DFT results

formula; symmetry; method; remark; electron effective mass [m_e]
LiSr2PO; P4/mmm; SCAN; -; 0.22
Ca2Zn3S4Se; I-4m2; HSE06; -; 0.27
I8Br3Cl; P1; HSE06+D3(BJ); doubtful; 1.34
MnNiPdO6; P312; r2SCAN+rVV10; -; 0.98
SrIn2SnO6; R3; TASK; -; 0.29
Ca2ScBiO6; R-3; HSE06; -; 0.73
Li3AgSn2O6; P2_1; r2SCAN; -; 0.42
Rb2ThPbS4; P2/m; r2SCAN; -; 0.88
ordered Sb2Se2Te0.5S0.5; P2/m; r2SCAN+D3(BJ); doubtful: the gap is so narrow that the bands may be inverted; 0.15
MgZnGeSeS3; P1; r2SCAN; -; 0.30
K2NaNbO4; I-4; MVS; -; 0.66
RbAgNa2SeS; Imm2; r2SCAN+SOC; -; 0.19